We ran DFT-r2SCAN on the Mg$_{4}$Ag$_{5}$Cd(110) surface (P4/mmm) (slab: large) and found that its adsorption energy of H by r2SCAN is -0.063 eV.
We ran DFT-r2SCAN on the (110) surface of Ta3Al (Cmcm) and found that its adsorption energy of H by r2SCAN is -0.88 eV.
When the Ti$_{3}$Zn$_{3}$N(111) surface (Fd$\bar{3}$m) is calculated with DFT-r2SCAN, the adsorption energy of H by r2SCAN is -1.27 eV, the adsorption energy of OH by r2SCAN is -2.713 eV and the adsorption energy of H less that of OH by r2SCAN is 1.44 eV.
When the (0001) surface of BaCu2Ga (R-3m) is calculated with DFT-r2SCAN, the adsorption energy of H by r2SCAN is -0.582 eV.